Computed values

- orthorhombic Ca₃AuN in No. 62, (001) surface plane: r²SCAN E_vac − EF 2.7 eV